Simulation summary

Within r2SCAN molecular dynamics, the recoil ejection of Ge from the surface of (100) face of Si$_{0.5}$Ge$_{0.5}$ with a dimer reconstruction of 2×1 periodicity and one chemisorbed hydrogen per dimer atom (kick along the outward normal to the Ge atom, which has 3 Ge-Ge and 1 Ge-Si bonds to the surface and lies 2.66 Å below the highest atom, 1.22 nm² cell at 0 K, one trajectory after a recoil of 11.21 eV) is found to have a potential energy change at 87.49 fs of 6.37 eV, a potential energy change at 102.89 fs of 7.06 eV, a potential energy change at 124.89 fs of 8.03 eV, a potential energy change at 149.09 fs of 8.86 eV, a potential energy change at 177.69 fs of 9.33 eV and a potential energy change at 217.29 fs of 9.23 eV. Within r2SCAN+rVV10//rev-vdW-DF2, the reaction Ti(N(CH3)2)3(Cp)* + H* → Ti(N(CH3)2)3* + CpH* on Si-terminated C54-TiSi2(111) precovered with 13.2 H per nm² (1.82 nm² cell) (remark: the same calculation in rev-vdW-DF2 missed its lab check on clean surfaces' barriers; the surface itself rearranges; the layer rearranges into a lower form than its reference; the layer has a lower arrangement that the search missed; the search may have missed a lower arrangement of the layer; may include a further rebuilding of the surface; the barrier may be too low, as DFT didn't follow the whole path; only an estimate, as no saddle converged) is found to have an E$_{act}$ vs. separately adsorbed reactants of 1.41 eV. Al/Rh-terminated RhAl(110) with one Rh atom 2.3 Å below the surface replaced by H (H sits at the side of the vacancy, whose formation is included) was studied in r2SCAN+rVV10 on rescaled rev-vdW-DF2 geometries (remark: the same calculation in rev-vdW-DF2 missed its lab check on pure metals), where its H-for-Rh substitution energy vs. ½ H$_{2}$(g) and bulk Rh equals 2.49 eV and its segregation energy relative to the equivalent site 4.3 Å below the surface (negative if this site is favored) equals -0.40 eV. Within PBE0-D3(BJ)//ωB97X-D3(BJ), the gas-phase oxidative addition Rh(CH2CHCH2)(CO) + HF → RhH(CH2CHCH2)F(CO) (remark: the same calculation in ωB97M-V missed its lab check on activation energies) is found to have a 298 K activation enthalpy for the singlet channel measured from the separated-reactant asymptote of 35.8 kJ mol⁻¹. Within r2SCAN+rVV10, SnSSe (S-Sn-Se from the bottom) on SnS$_{2}$ at an upper-layer sliding of 5/12 of the long cell diagonal from AbC CbA stacking (sites lettered from the bottom, anions in capitals, strained to a common lattice, AbC AcB is at 1/3) (remark: not checked against measurements) is found to have a stacking energy with respect to AbC AcB of 9.54 meV per unit cell, a d$_{int}$ (distance between the layers' facing atomic planes) of 3.120 Å and an electrostatic potential difference (vacuum above minus vacuum below) of 308.7 mV. The ligand transfer F* + Al(CH3)2(OCH3) → OCH3* + AlF(CH3)2, which hands OCH3 to a top Li atom (originally bonded to 5 F) on LiF (100) surface (1.18 nm² cell) was studied in r2SCAN+rVV10, where its r(O–Li) for the newly formed bond, product equals 2.02 Å. Within optB88-vdW on rev-vdW-DF2 geometries, an ordered monolayer of the thiol C11H24OS (R-SH → RS* + H*, R = 11-hydroxyundecyl, H* on a surface anion) on clean (10-10) facet of GaN (2.43 molecules per nm², 2 per cell) (remark: this kind of calculation missed its lab check; such changes were mostly too negative) is found to have a change in work function after coating, taken as the vacuum-level step with band bending neglected of -0.15 eV. Within PBEsol, the open step along [11-2] on the N-ended (111) surface of TiN (space group Fm-3m) (unreconstructed, one layer high, from the vicinal (7 11 9) surface with terraces 13.4 Å wide, lowest-energy edge termination in PBEsol at midway chemical potentials, whose least coordinated atom is N with 3 neighbours, with 1 fewer N atom per period than the crystal and its terraces would have) (remark: such dipoles came out smaller than the few measured ones) is found to have a dipole moment per step-edge period μ$_{step}$ (positive for a work function decrease) of 2.528 D.